{"compound": "FeZn7", "space_group": "Fm-3m, cubic", "method": "PBEsol+DMFT", "largest lasting moment of a d shell in the paramagnet [μB]": 1.198, "largest instantaneous moment of a d shell [μB]": 1.965, "mass enhancement of the quasiparticles": 2.282}
{"compound": "CrCu3La2P4", "space_group": "P-4m2, tetragonal", "method": "PBEsol+DMFT", "largest lasting moment of a d shell in the paramagnet [μB]": 3.702, "largest instantaneous moment of a d shell [μB]": 3.887}
{"compound": "Ca2Ni3Ga", "space_group": "R-3m", "method": "PBEsol+DMFT", "largest lasting moment of a d shell in the paramagnet [μB]": 0.050, "largest instantaneous moment of a d shell [μB]": 0.943, "mass enhancement of the quasiparticles": 1.240}
{"compound": "CrGeMn2S6", "space_group": "R3, rhombohedral", "system": "uniaxial [0001] strain of +1.5%", "method": "PBEsol+DMFT", "largest lasting moment of a d shell in the paramagnet [μB]": 2.905, "largest instantaneous moment of a d shell [μB]": 3.191}
{"compound": "Fe2Ge2Y", "space_group": "I4/mmm, tetragonal", "method": "PBEsol+DMFT", "largest lasting moment of a d shell in the paramagnet [μB]": 1.576, "largest instantaneous moment of a d shell [μB]": 2.233, "mass enhancement of the quasiparticles": 3.336}
{"compound": "CrS8TiZr2", "space_group": "P-3m1, trigonal", "method": "PBEsol+DMFT", "largest lasting moment of a d shell in the paramagnet [μB]": 2.711, "largest instantaneous moment of a d shell [μB]": 3.053}
{"compound": "TaPd2Au", "space_group": "I4/mmm", "system": "on the lattice of TaPd2Cu", "method": "PBEsol+DMFT", "largest lasting moment of a d shell in the paramagnet [μB]": 0.022, "largest instantaneous moment of a d shell [μB]": 0.776, "mass enhancement of the quasiparticles": 1.009}
{"compound": "Nb3WCN2", "space_group": "Imm2", "method": "PBEsol+DMFT", "largest lasting moment of a d shell in the paramagnet [μB]": 0.094, "largest instantaneous moment of a d shell [μB]": 1.650, "mass enhancement of the quasiparticles": 1.065}
{"compound": "VWS3Se", "space_group": "P3m1", "system": "at 8 GPa", "method": "PBEsol+DMFT", "largest lasting moment of a d shell in the paramagnet [μB]": 0.441, "largest instantaneous moment of a d shell [μB]": 1.806, "mass enhancement of the quasiparticles": 1.413}
{"compound": "Ni3Rh4", "space_group": "Cm, monoclinic", "system": "at p = 7.5 GPa", "method": "PBEsol+DMFT", "largest lasting moment of a d shell in the paramagnet [μB]": 0.259, "largest instantaneous moment of a d shell [μB]": 1.291, "mass enhancement of the quasiparticles": 1.581}
{"compound": "AlCo2Zr", "space_group": "P4/mmm, tetragonal", "system": "P4/mmm-ordered, unlike-pair fraction 33%", "method": "PBEsol+DMFT", "largest lasting moment of a d shell in the paramagnet [μB]": 0.259, "largest instantaneous moment of a d shell [μB]": 1.416, "mass enhancement of the quasiparticles": 1.492}
{"compound": "NiY2Zn", "space_group": "P4/mmm, tetragonal", "method": "PBEsol+DMFT", "largest lasting moment of a d shell in the paramagnet [μB]": 0.078, "largest instantaneous moment of a d shell [μB]": 1.019, "mass enhancement of the quasiparticles": 1.109}
{"compound": "MoCoCu2", "space_group": "P4/mmm", "method": "PBEsol+DMFT", "largest lasting moment of a d shell in the paramagnet [μB]": 0.354, "largest instantaneous moment of a d shell [μB]": 1.817, "mass enhancement of the quasiparticles": 1.304}
{"compound": "Ge2MnTe4", "space_group": "R-3m, rhombohedral", "method": "PBEsol+DMFT", "largest lasting moment of a d shell in the paramagnet [μB]": 3.609, "largest instantaneous moment of a d shell [μB]": 3.758}
{"compound": "Fe2NNiZn", "space_group": "P4/mmm, tetragonal", "method": "PBEsol+DMFT", "largest lasting moment of a d shell in the paramagnet [μB]": 1.455, "largest instantaneous moment of a d shell [μB]": 2.151, "mass enhancement of the quasiparticles": 3.379}
{"compound": "Ba3FeO9Sn2", "space_group": "P-3m1, trigonal", "system": "at p = 10 GPa", "method": "PBEsol+DMFT", "largest lasting moment of a d shell in the paramagnet [μB]": 3.739, "largest instantaneous moment of a d shell [μB]": 3.900}
{"compound": "MoO8RuW", "space_group": "Cm, monoclinic", "system": "+0.75% biaxial strain parallel to (100)", "method": "PBEsol+DMFT", "largest lasting moment of a d shell in the paramagnet [μB]": 0.337, "largest instantaneous moment of a d shell [μB]": 1.582, "mass enhancement of the quasiparticles": 1.263}
{"compound": "Co3CuRu3", "space_group": "R3m, rhombohedral", "method": "PBEsol+DMFT", "largest lasting moment of a d shell in the paramagnet [μB]": 0.636, "largest instantaneous moment of a d shell [μB]": 1.623, "mass enhancement of the quasiparticles": 1.662}
{"compound": "Se4Te2VW2", "space_group": "P3m1, trigonal", "method": "PBEsol+DMFT", "largest lasting moment of a d shell in the paramagnet [μB]": 0.882, "largest instantaneous moment of a d shell [μB]": 2.072, "mass enhancement of the quasiparticles": 1.716}
{"compound": "B6Co21Mn2", "space_group": "Fm-3m, cubic", "system": "at p = 6 GPa", "method": "PBEsol+DMFT", "largest lasting moment of a d shell in the paramagnet [μB]": 3.248, "largest instantaneous moment of a d shell [μB]": 3.503}
{"compound": "GeMn2Se4", "space_group": "I-42m, tetragonal", "method": "PBEsol+DMFT", "largest lasting moment of a d shell in the paramagnet [μB]": 4.701, "largest instantaneous moment of a d shell [μB]": 4.733}
{"compound": "AgFeGa2Rh4", "space_group": "P4/mmm, tetragonal", "method": "PBEsol+DMFT", "largest lasting moment of a d shell in the paramagnet [μB]": 2.975, "largest instantaneous moment of a d shell [μB]": 3.113}
{"compound": "rutile VO2", "space_group": "P42/mnm", "method": "PBEsol+DMFT", "largest lasting moment of a d shell in the paramagnet [μB]": 0.654, "largest instantaneous moment of a d shell [μB]": 1.573, "mass enhancement of the quasiparticles": 2.020}
{"compound": "CoSi2Zr2", "space_group": "Immm, orthorhombic", "method": "PBEsol+DMFT", "largest lasting moment of a d shell in the paramagnet [μB]": 0.166, "largest instantaneous moment of a d shell [μB]": 1.411, "mass enhancement of the quasiparticles": 1.170}